Calculated properties

- orthorhombic Cu1 K2 S4 Ta1 (Fddd, No. 70): r2SCAN+rVV10 elastic tensor component C44 6.3 GPa, elastic tensor component C55 7.5 GPa, elastic tensor component C66 12.6 GPa
- tetragonal Hf4 Pd1 Zr1 (P4/mmm, No. 123): r2SCAN Hf 5d PDOS at EF (states/eV/Hf atom) 0.70, Zr 4d PDOS at EF (states/eV/Zr atom) 1.37, Pd 4d PDOS at EF (states/eV/Pd atom) 0.29
- monoclinic Ni2 Pd1 Rh6 (C2/m, No. 12): r2SCAN mean Bader effective charge QB of Ni 0.25 e, mean Bader effective charge QB of Rh -0.05 e, mean Bader effective charge QB of Pd -0.18 e
- orthorhombic Cs1 O8 (Immm, No. 71): r2SCAN+rVV10 valence-band separation Ev1 − Ev2 within the VBM spin channel 0.48 eV
- cubic Al20 Cr2 Yb1 (Fd-3m, No. 227): r2SCAN chromium site moment 1.71 μB
- tetragonal Ru4 Sc5 Zn1 (P4/mmm, No. 123): r2SCAN C_abs/V of a small sphere in water (400–700 nm) 15 μm²/μm³, C_abs/V of a small sphere in water (700–1350 nm) 9.7 μm²/μm³
- YZr3 (P63/mmc): r2SCAN bare intraband plasma frequency ħω_p 3.20 eV, minimum principal-axis bare plasma energy ħω_p,min 2.61 eV, lowest bulk plasmon energy 15.23 eV, plasmonic figure of merit −ε′/ε″ at 633 nm 0.18, solar absorptance αs (opaque) 38 %, luminous transmittance T_lum for a 10 nm thin film 19 %
- monoclinic Ba1 P2 Pt1 (P2/m, No. 10): r2SCAN real part ε1 of the complex permittivity for 633 nm light 6.3, ε″(633 nm) 18
- monoclinic Ag1 Ba2 F12 Ni3 (C2/m, No. 12): r2SCAN+U electric field gradient (EFG) Vzz at silver nuclei -9.62 ×10²¹ V/m², (Vxx − Vyy)/Vzz at the Ag site 0.59, electric field gradient (EFG) Vzz at barium nuclei 20.0 ×10²¹ V/m², (Vxx − Vyy)/Vzz at the Ba site 1, size of the Ba NMR quadrupolar coupling CQ 114 MHz, maximum barium nuclear quadrupole resonance (NQR) frequency 65.9 MHz
- monoclinic C9H8N2 (Pc, No. 7): r2SCAN+rVV10 average volume of carbon atoms by Bader partitioning 10.9 Å3, average volume of hydrogen atoms by Bader partitioning 6.1 Å3, average volume of nitrogen atoms by Bader partitioning 14.6 Å3
- MgMo2Ir3 (P4/mmm): r2SCAN ε2 at 0.5 eV excluding the intraband (Drude) term 37, ε2 at 0.75 eV excluding the intraband (Drude) term 34, ε2 at 1 eV excluding the intraband (Drude) term 40, ε2 at 1.25 eV excluding the intraband (Drude) term 39, ε2 at 1.5 eV excluding the intraband (Drude) term 37, ε2 at 2 eV excluding the intraband (Drude) term 35
- monoclinic C14H16N6O2 (Cc, No. 9): r2SCAN+rVV10 formation enthalpy -0.06 eV atom⁻¹
- monoclinic Cl6 H2 Te1 (C2/c, No. 15): r2SCAN+rVV10 electron effective mass along [010] 4.2 m0, electron effective mass at 25° from [101] 4.7 m0, electron effective mass at 12° from [10−1] 5.0 m0
- trigonal Ca1 Cd1 Cl6 Mg1 (P-31c, No. 163): r2SCAN+rVV10 E_hull 12 meV/atom, atomisation energy per atom 3.61 eV atom⁻¹, D_calc 2.97 g/cm3
- monoclinic F3 O2 Ru2 (C2/c, No. 15): r2SCAN average volume of ruthenium atoms by Bader partitioning 10.8 Å3, average volume of oxygen atoms by Bader partitioning 10.3 Å3, average volume of fluorine atoms by Bader partitioning 11.9 Å3
- tetragonal Mn1 Rh9 W2 (P4/mmm, No. 123): r2SCAN resistivity–mean free path product along the worst axis 15.7 ×10⁻¹⁶ Ω m², degree of transport spin polarisation 1 %
- monoclinic C6H6N2O4S (P21, No. 4): r2SCAN+rVV10 shifted to the HSE06 gap n(0) 1.77, ε_inf 3.15, n(589 nm) 1.82, birefringence in the long-wavelength limit 0.388, optical birefringence at 589 nm 0.437, Abbe number 21
- tetragonal Ba2 Bi1 (P4/nmm, No. 129): HSE06 magnitude of the largest Ba magnetic moment within atomic spheres 0.25 μB
- tetragonal B1 Pt1 Rh2 Y1 (P4/mmm, No. 123): r2SCAN number of electrons in occupied 4d states per Y atom 1.9, EF-referenced center of mass of the occupied Y 4d partial DOS -3.40 eV, number of electrons in occupied 4d states per Rh atom 8.4, EF-referenced center of mass of the occupied Rh 4d partial DOS -2.84 eV, number of electrons in occupied 5d states per Pt atom 8.9, EF-referenced center of mass of the occupied Pt 5d partial DOS -4.29 eV
- tetragonal Hf4 In3 W1 (P4/mmm, No. 123): r2SCAN resistivity–mean free path product along the worst axis 101 ×10⁻¹⁶ Ω m²
- monoclinic Ag1 Sb1 Se2 (C2/c, No. 15): HSE06 calculated E_gap 0.40 eV; vs measured: Ag1 Sb1 Se2 (Fm-3m): band gap 0.58 eV (298 K)
- rhombohedral B2 K2 O6 Pb1 (R-3m, No. 166): HSE06 calculated min. direct gap 2.06 eV, calculated band-gap energy (incl. SOC) 2.09 eV, calculated SOC-corrected minimum direct gap 2.09 eV
- TlVO2(SO4)·3H2O (P21): r2SCAN shifted to the HSE06 gap photon energy hν at the 1 per micron onset of direct absorption 4.11 eV, calculated E_onset − Eg 0.04 eV, photon energy hν at the 10 per micron onset of direct absorption 4.63 eV, direct absorption coefficient at 589 nm 0.00 per μm, maximum theoretical PV efficiency for a 0.5-micrometer-thick absorber (direct absorption only) 0.0 %
- tetragonal Ca1 Rh3 Ti2 (P4/mmm, No. 123): r2SCAN real part ε1 of the complex permittivity for 633 nm light 4.7, ε″(633 nm) 16
- rhombohedral B2 Ce1 O6 Sc1 (R-3, No. 148): r2SCAN+U magnetisation μ0M 0.10 T
- monoclinic Li1 O5 Rb1 Si2 (P21, No. 4): r2SCAN E_hull 0.0 meV/atom, atomisation energy per atom 5.68 eV atom⁻¹, D_calc 3.11 g/cm3
- La8ZnGa2 (C2/m): r2SCAN size of the Ga NMR quadrupolar coupling CQ 7.93 MHz, maximum gallium nuclear quadrupole resonance (NQR) frequency 4.00 MHz
- rhombohedral Be2 F8 Na3 (R-3m, No. 166): HSE06 magnitude of the largest F magnetic moment within atomic spheres 0.12 μB
- orthorhombic B2 Ir7 Sc3 (Cmmm, No. 65): r2SCAN N(EF) 0.45 per eV per atom
- rhombohedral C3 N6 Y2 (R-3c, No. 167): r2SCAN with spin–orbit coupling spin-splitting energy ΔE (VB) 0.00 meV, valence-band linear Rashba/Dresselhaus spin-splitting coefficient 0.00 eV Å, spin-orbit-induced spin splitting in the conduction band 0.00 meV, spin-splitting coefficient α for conduction electrons 0.00 eV Å
- monoclinic Co1 Ir1 Sc4 (C2/c, No. 15): r2SCAN N(EF) 0.63 per eV per atom
- rhombohedral As1 Po3 Si1 (R-3, No. 148): r2SCAN+rVV10 Fermi-level DOS including spin-orbit effects 0.00 per eV per atom